First-principles data

Q: What does DFT-r2SCAN give for U₂Ni₂In (P4/mbm, #127)?
A: The nearest-neighbour Ni–Ni distance is 2.65 angstrom, the distance between the nearest uranium and nickel atoms is 2.77 angstrom and the distance between the nearest nickel and indium atoms is 2.96 angstrom.

Q: What does DFT-r2SCAN give for YRhCu (Cmcm)?
A: The distance between the nearest rhodium and copper atoms is 2.61 angstrom and the distance between the nearest yttrium and rhodium atoms is 2.81 angstrom.

Task: estimate the DFT-r2SCAN result for BaPt₃As₃ (Pm3̄n, #223).
Answer: distance between the nearest platinum and arsenic atoms 2.43 angstrom and distance between the nearest barium and platinum atoms 3.85 angstrom

Q: What does DFT-r2SCAN give for HfTa₅ (Cmmm, #65)?
A: The nearest-neighbour Ta–Ta distance is 2.82 angstrom and the distance between the nearest hafnium and tantalum atoms is 2.90 angstrom.

Task: estimate the r2SCAN+rVV10 result for CaSb₆S₈I₄ (P1̄, #2).
Answer: distance between the nearest antimony and sulfur atoms 2.46 angstrom, distance between the nearest calcium and sulfur atoms 2.83 angstrom and distance between the nearest antimony and iodine atoms 3.00 angstrom

Q: What does DFT-r2SCAN give for PdSbF₆ (Fm3̄m, #225)?
A: The distance between the nearest antimony and fluorine atoms is 1.95 angstrom and the distance between the nearest palladium and fluorine atoms is 2.25 angstrom.

Task: estimate the DFT-r2SCAN result for NaLiNpF₆ (P3̄1c, #163).
Answer: distance between the nearest lithium and fluorine atoms 2.04 angstrom, distance between the nearest neptunium and fluorine atoms 2.17 angstrom and distance between the nearest sodium and fluorine atoms 2.31 angstrom

Q: What does DFT-r2SCAN give for La₂Ag₃In₄Ga (P4̄m2, #115)?
A: The distance between the nearest silver and indium atoms is 2.65 angstrom, the distance between the nearest indium and gallium atoms is 2.75 angstrom and the distance between the nearest lanthanum and indium atoms is 3.48 angstrom.

Task: estimate the r2SCAN+U result for Ba2Ta3WO12 (R-3m).
Answer: distance between the nearest tungsten and oxygen atoms 1.96 angstrom, distance between the nearest tantalum and oxygen atoms 1.98 angstrom and distance between the nearest barium and oxygen atoms 2.78 angstrom

Q: What does DFT-r2SCAN give for CuPO4 (I-4)?
A: The distance between the nearest phosphorus and oxygen atoms is 1.54 angstrom and the distance between the nearest copper and oxygen atoms is 1.83 angstrom.

Task: estimate the r2SCAN+rVV10 result for TlYSeS (P6̄m2, #187).
Answer: distance between the nearest yttrium and sulfur atoms 2.76 angstrom, distance between the nearest yttrium and selenium atoms 2.85 angstrom, distance between the nearest thallium and sulfur atoms 3.23 angstrom and distance between the nearest thallium and selenium atoms 3.28 angstrom

Task: estimate the DFT-r2SCAN result for RbScW2O8 (P-3m1).
Answer: distance between the nearest tungsten and oxygen atoms 1.74 angstrom, distance between the nearest scandium and oxygen atoms 2.09 angstrom and distance between the nearest rubidium and oxygen atoms 3.02 angstrom

Q: What does DFT-r2SCAN give for BaLa₂CrN₄ (Cmcm, #63)?
A: The distance between the nearest chromium and nitrogen atoms is 1.79 angstrom, the distance between the nearest lanthanum and nitrogen atoms is 2.50 angstrom and the distance between the nearest barium and nitrogen atoms is 2.99 angstrom.

Q: What does r2SCAN+rVV10 give for CsAgHgCl₄ (P2₁/m, #11)?
A: The distance between the nearest mercury and chlorine atoms is 2.42 angstrom, the distance between the nearest silver and chlorine atoms is 2.61 angstrom and the distance between the nearest cesium and chlorine atoms is 3.38 angstrom.

Task: estimate the DFT-r2SCAN result for Ga₇Al₂ (P3̄1m, #162).
Answer: nearest-neighbour Ga–Ga distance 2.88 angstrom and distance between the nearest gallium and aluminum atoms 2.89 angstrom

Task: estimate the DFT-r2SCAN result for IrPtSn₂ (P3̄m1, #164).
Answer: distance between the nearest iridium and tin atoms 2.70 angstrom and distance between the nearest platinum and tin atoms 2.75 angstrom